Formula & Symmetry & Case & Functional & Remark & Result \\
\hline
CdZn5S3Se3 & Cm & Li_Zn center (site 3 of 5), 1 out of 15 & DFT-r2SCAN & - & computed widest DOS gap near the Fermi level EF 2.035 eV; computed occupied-unoccupied gap 0.000 eV \\
Ta3W3Mo2 & Amm2 & vanadium on the Ta site (next to 2 Mo, 2 Ta and 4 W), 1 out of 12 & DFT-PBEsol & - & substitution energy E_sub 0.1 eV \\
SrPdO3 & Cmcm & - & DFT (LDA) & - & heat of formation -2.0 eV atom⁻¹ \\
(1 1 0) Mg2Sc3Cu surface & P4/mmm & thickness t = 9.2 Å & DFT (LDA) & - & computed VBM–CBM gap 0.0 eV \\
Pb2SnSeTe2 & P3m1 & neutral Te interstitial, 24-atom cell, from the pure elements & DFT-r2SCAN & - & formation enthalpy 2.5 eV \\
(1 0 0) Zr2ZnAl surface & I4/mmm & thickness t = 6.4 Å & HISS & doubtful: it includes the strain energy of another functional's geometry & E_surf 1.7 J/m² \\
(1 0 1) Hf5Ru4Co surface & P4/mmm & thickness t = 9.4 Å & MGGAC & - & DOS within ~0.2 eV of EF 0.377 states/eV per atom \\
MoIr3Al2 & P4/mmm & - & r2SCAN+SOC & - & DOS within ~0.2 eV of EF 0.239 states/eV per atom \\